Calculated properties

- A-type Y2O3 [P-3m1]: HSE06@PBE calculated minimum direct band gap 6.075 eV [experiment: Y2O3 (cubic, Ia-3): band gap 5.6 eV]